crystal, symmetry, theory, net magnetic moment μ [μB per atom]
MgI2, #60, r²SCAN+rVV10, 0.00
Na2CdO2, #2, r²SCAN, 0.00
KTaS3, Cc, r²SCAN+rVV10, 0.00
FeNiGa, #194, PBE, 0.88
Eu2Ge, #62, PBE, 4.67
LiTlO2, #166, r²SCAN+rVV10, 0.00
BiCoO3, #54, r²SCAN+U, 0.00
CePt4Cd, #216, r²SCAN, 0.07